DFT results

Q: What does r²SCAN+U give for Li2FeCrO4 in P2/c?
A: The enthalpy of formation is -2.2 eV atom⁻¹.

Q: What does r2SCAN give for MgCuGa in Imma?
A: The enthalpy of formation is -0.2 eV atom⁻¹.

Task: estimate the r2SCAN result for Ac2Au2ZnSn in Pmma.
Answer: enthalpy of formation -0.8 eV atom⁻¹

Task: estimate the r²SCAN+rVV10 result for La2FeO2Cl4 in P-4m2.
Answer: enthalpy of formation -2.7 eV atom⁻¹

Q: What does r²SCAN+rVV10 give for NaAgS in F-43m?
A: The enthalpy of formation is -0.7 eV atom⁻¹.

Task: estimate the r²SCAN+U result for Fe3(AsO4)2(OH)2 in P-1.
Answer: enthalpy of formation -1.5 eV atom⁻¹

Q: What does r²SCAN+U give for CoFe3O6 in P-1?
A: The enthalpy of formation is -1.5 eV atom⁻¹.

Q: What does PBE give for Ti3Zn2B5 in Cmcm?
A: The enthalpy of formation is -0.8 eV atom⁻¹.

Task: estimate the r2SCAN result for NaFeC2 in Amm2.
Answer: enthalpy of formation 0.4 eV atom⁻¹

Task: estimate the PBE result for Heusler Ru2CrGe.
Answer: enthalpy of formation -0.2 eV atom⁻¹

Task: estimate the r²SCAN+rVV10 result for Cs2AgBSe4 in P-1.
Answer: enthalpy of formation -0.7 eV atom⁻¹

Task: estimate the r2SCAN result for Fe3CoAs2 in P-4m2.
Answer: enthalpy of formation -0.1 eV atom⁻¹

Q: What does r²SCAN+rVV10 give for SrBi4Te4 in P-3m1?
A: The enthalpy of formation is -0.6 eV atom⁻¹.

Task: estimate the r2SCAN result for Na2Cu2Si4O11 in P-1.
Answer: enthalpy of formation -2.4 eV atom⁻¹

Q: What does r²SCAN+U give for MnAs2O5 in P1?
A: The enthalpy of formation is -1.6 eV atom⁻¹.

Task: estimate the r2SCAN result for ErOF in P4/nmm.
Answer: enthalpy of formation -4.2 eV atom⁻¹

Q: What does r2SCAN give for CsBH4 in F-43m?
A: The enthalpy of formation is -0.5 eV atom⁻¹.
As measured, CsBH4 (Fm-3m) has a formation enthalpy of -264 kJ/mol (298 K).

Task: estimate the r2SCAN result for SmCd2Ga2 in Pmma.
Answer: enthalpy of formation -0.5 eV atom⁻¹

Q: What does r²SCAN+rVV10 give for Rb2CuP in Cmcm?
A: The enthalpy of formation is -0.4 eV atom⁻¹.

Task: estimate the r2SCAN result for UTiO5 in C2/c.
Answer: enthalpy of formation -3.3 eV atom⁻¹

Task: estimate the r²SCAN+rVV10 result for BeFeCl4 in Cmcm.
Answer: enthalpy of formation -1.4 eV atom⁻¹

Task: estimate the r²SCAN+rVV10 result for Rb2CuVS4 in Fddd.
Answer: enthalpy of formation -1.2 eV atom⁻¹

Task: estimate the r2SCAN result for LaNb4O6 in P4/mmm.
Answer: enthalpy of formation -2.6 eV atom⁻¹

Task: estimate the r2SCAN result for YbBiO4 in P2/c.
Answer: enthalpy of formation -2.0 eV atom⁻¹

Task: estimate the PBE result for KFeCr2Te3 in P2_1/m.
Answer: enthalpy of formation -0.3 eV atom⁻¹

Q: What does r²SCAN+U give for Co2Sc3F15 in Amm2?
A: The enthalpy of formation is -3.4 eV atom⁻¹.

Task: estimate the PBE result for quadruple perovskite LaCu3Mn4O12.
Answer: enthalpy of formation -1.6 eV atom⁻¹

Task: estimate the PBE result for MnFeIr4 in P4/mmm.
Answer: enthalpy of formation -0.1 eV atom⁻¹

Task: estimate the r2SCAN result for Na3(CO3)F in I2_12_12_1.
Answer: enthalpy of formation -2.1 eV atom⁻¹

Q: What does r²SCAN+rVV10 give for KBaMg3As3 in P4/nmm?
A: The enthalpy of formation is -1.0 eV atom⁻¹.

Task: estimate the PBE result for LaSn in I4/mmm.
Answer: enthalpy of formation -0.7 eV atom⁻¹

Q: What does r²SCAN+rVV10 give for ε-Ag2V4O11 in C2/m?
A: The enthalpy of formation is -2.1 eV atom⁻¹.